[LDA] ilmenite ZnSnO3(0001) surface, 18.7 Å film (remark: doubtful: it includes the strain energy of another functional's geometry): surface energy γ = 0.61 J m⁻²
[PBEsol] In2Te3(0001) surface in R-3c, 13.3 Å film: surface energy γ = 0.09 J m⁻²
[PET-OMat-S (machine-learned potential)] CrP(100) surface in I4_1md, 10.5 Å film: surface energy γ = 2.28 J m⁻²
[r²SCAN] Cu2CdSiS2Se2(110) surface in Fmm2, 5.5 Å film: surface energy γ = 0.46 J m⁻²
[r²SCAN] Rb4PtAs2(11-20) surface in R-3m, 11.6 Å film: surface energy γ = 0.28 J m⁻²
[r²SCAN+SOC] Ca3Pd2As4(001) surface in C2/m, 16.1 Å film: surface energy γ = 0.72 J m⁻²
[PBEsol+U+D3(BJ)-ATM] KSmPdO3(100) surface in C2/m, 6.3 Å film (remark: doubtful: it includes the strain energy of another functional's geometry): surface energy γ = 0.96 J m⁻²
[WC] Ti3Ge2 in P4/mbm, (100) surface, 13.5 Å film (remark: doubtful: it includes the strain energy of another functional's geometry): surface energy γ = 2.51 J m⁻²
[PBEsol] Ca2PtAu in Amm2, (010) surface, 3.9 Å film: surface energy γ = 0.87 J m⁻²
[r²SCAN+rVV10] Nb2WRuO8(010) surface in Cmmm, 10.3 Å film: surface energy γ = 1.49 J m⁻²
[HSE06] CuSnSb in P3m1, (11-20) surface, 10.1 Å film (remark: doubtful: it includes the strain energy of another functional's geometry): surface energy γ = 0.47 J m⁻²
[r²SCAN] CaY2Ag6(10-10) surface in P6/mmm, 21.0 Å film: surface energy γ = 1.09 J m⁻²